{"formula": "CaTe₂O₅", "sg": "P2₁/c", "case": "La-for-Ca substitution", "xc": "r2SCAN with HSE06 band edges", "no. of unpaired electrons for defect charge +1": 0.00, "no. of unpaired electrons for defect charge 0": 1, "no. of unpaired electrons for defect charge -1": 0.00}
{"formula": "Cu₁₀Te₄S₁₃", "sg": "Cm", "case": "native Cu interstitial", "xc": "r2SCAN with HSE06 band edges", "no. of unpaired electrons for defect charge +1": 0.00, "no. of unpaired electrons for defect charge 0": 1, "no. of unpaired electrons for defect charge -1": 0.00}
{"formula": "Sc₂GeSe₄", "sg": "Fd3̄m", "case": "Zr-for-Sc substitution", "xc": "r2SCAN+rVV10 with HSE06 band edges", "remark": "further charges may be stable", "no. of unpaired electrons for defect charge +1": 0.00, "no. of unpaired electrons for defect charge -1": 2}
{"formula": "GaTeCl", "sg": "Pnnm", "case": "Ga-on-Te antisite", "xc": "r2SCAN+rVV10 with HSE06 band edges", "remark": "further charges may be stable; From another starting structure this defect rearranged the whole cell, so a lower form exists, its energies are upper limits, and its levels may be wrong", "no. of unpaired electrons for defect charge +3": 0.00, "no. of unpaired electrons for defect charge +2": 1, "no. of unpaired electrons for defect charge +1": 0.00, "no. of unpaired electrons for defect charge -1": 0.00}
{"formula": "calcium orthostannate (Ca₂SnO₄)", "sg": "Imma", "case": "Sn-site vacancy", "xc": "r2SCAN with HSE06 band edges", "remark": "further charges may be stable", "no. of unpaired electrons for defect charge -4": 0.00}
{"formula": "AlCd₂AgS₄", "sg": "I4̄2m", "case": "Cd-on-Al antisite", "xc": "r2SCAN with HSE06 band edges", "remark": "further charges may be stable", "no. of unpaired electrons for defect charge 0": 1, "no. of unpaired electrons for defect charge -1": 0.00}
{"formula": "VMgCuO₄", "sg": "Cmcm", "case": "Cu-site vacancy", "xc": "r2SCAN with HSE06 band edges", "remark": "further charges may be stable", "no. of unpaired electrons for defect charge 0": 1, "no. of unpaired electrons for defect charge -1": 0.00}
{"formula": "Cr₂GaRbO₈", "sg": "C2/m", "case": "Ni-for-Ga substitution", "xc": "r2SCAN with HSE06 band edges", "no. of unpaired electrons for defect charge +1": 0.00, "no. of unpaired electrons for defect charge 0": 1, "no. of unpaired electrons for defect charge -1": 2}
{"formula": "wurtz-stannite CdAg₂SiS₄", "case": "Ag-on-Cd antisite", "xc": "r2SCAN with HSE06 band edges", "remark": "further charges may be stable", "no. of unpaired electrons for defect charge 0": 1, "no. of unpaired electrons for defect charge -1": 0.00}
{"formula": "caesium cadmium bromide (CsCdBr₃)", "sg": "P6₃/mmc", "case": "Se-for-Br substitution", "xc": "r2SCAN+rVV10 with HSE06 band edges", "no. of unpaired electrons for defect charge +3": 0.00, "no. of unpaired electrons for defect charge +1": 0.00, "no. of unpaired electrons for defect charge 0": 1, "no. of unpaired electrons for defect charge -1": 0.00}
{"formula": "Hf₂BaO₅", "sg": "C2/m", "case": "Nb-for-Hf substitution, Wyckoff 4i, at 0.46 0 0.29 in direct coordinates", "xc": "r2SCAN with HSE06 band edges", "no. of unpaired electrons for defect charge +1": 0.00, "no. of unpaired electrons for defect charge 0": 1, "no. of unpaired electrons for defect charge -1": 0.00}
{"formula": "BZO (BaZrO₃)", "sg": "R3̄c", "case": "native Zr interstitial", "xc": "r2SCAN with HSE06 band edges", "no. of unpaired electrons for defect charge +4": 0.00, "no. of unpaired electrons for defect charge +3": 1, "no. of unpaired electrons for defect charge -1": 3, "no. of unpaired electrons for defect charge -2": 0.00}